First-principles data

r2SCAN run on K₂BiWO₈P (space group Ibca) finished: energy offset between the first and second valence bands = 0.00 eV
r2SCAN+rVV10 run on AuAgH₂F₈ (space group C2/m) finished: electron effective mass mn* (density of states) = 5.6 m_e, effective DOS Nc (T = 300 K) = 3.4e+20 per cm³, splitting between the lowest and second-lowest conduction bands = 0.28 eV, mh* = 16 m_e, effective hole mass for density of states calculations = 16 m_e, Nv at 300 K = 1.7e+21 per cm³
r2SCAN+U run on MgNiF4 (space group Cmmm) finished: average volume per atom = 11.0 Å³/atom
r2SCAN+rVV10 run on AuLaBaTeS₂ (space group Cmcm) finished: La quadrupolar coupling constant CQ (absolute value) = 28.6 MHz, highest ν_NQR(La) = 5.49 MHz, Vzz at the Te nucleus = -23.2 ×10²¹ V/m², asymmetry parameter η of the Te EFG tensor = 0.20, Vzz at the S nucleus = 9.12 ×10²¹ V/m², asymmetry parameter η of the S EFG tensor = 0.10
r2SCAN+rVV10 run on Tl2Sn2S3 (space group C2/c) finished: elastic stiffness constant C46 = 6.6 GPa
r2SCAN+rVV10 run on CrNi₂Se₆ (space group C2/m) finished: average volume per atom = 19.9 Å³/atom
r2SCAN+rVV10 run on VOCl₃ (space group Pnma) finished: dE_g/dP = -160 meV/GPa, theoretical volume deformation potential of the band gap aV = 1.48 eV, theoretical volume deformation potential of the minimum direct band gap = 1.48 eV, B = 9.2 GPa
HSE06 run on CuLaTe₂ (space group P2₁/c) finished: theoretical Eg = 1.21 eV
r2SCAN run on Fe₄HfMg (space group F4̄3m) finished: E_form = -0.04 eV per atom
r2SCAN run on Ga₄Pu (space group Imma) finished: magnitude of the Pu spin magnetic moment with spin-orbit coupling = 4.76 μ_B
r2SCAN run on InNb₆Sb (space group Pm3̄) finished: volume-normalized absorption cross section of a small nanosphere in water (400–700 nm) = 11 μm²/μm³, volume-normalized absorption cross section of a small nanosphere in water (700–1350 nm) = 4.2 μm²/μm³
r2SCAN+U run on TiLiO₂ (space group P1̄) finished: d ln M/d ln V = 0.38, B = 113 GPa
r2SCAN run on Pb₂Sc₄N (space group I4/mmm) finished: nitrogen 2p occupation number per atom = 4.2, centroid of the occupied N 2p PDOS (EF = 0) = -4.74 eV
r2SCAN run on Al₂AgMg (space group Cmcm) finished: plasma frequency = 6.19 eV, rms band velocity at the Fermi level = 9.70 ×10⁵ m/s, product of resistivity and mean free path = 13.4 ×10⁻¹⁶ Ω m², minimum plasma frequency = 5.18 eV, maximum plasma frequency = 6.68 eV, resistivity–mean free path product along the best axis = 11.7 ×10⁻¹⁶ Ω m²
r2SCAN run on CeCsF₅ (space group P2₁/c) finished: energy offset between the first and second valence bands = 0.00 eV
r2SCAN+rVV10 run on BaIn2Bi (space group P4/mmm) finished: Bader volume averaged over Ba sites = 26.6 Å^3, Bader volume averaged over In sites = 30.9 Å^3, Bader volume averaged over Bi sites = 38.7 Å^3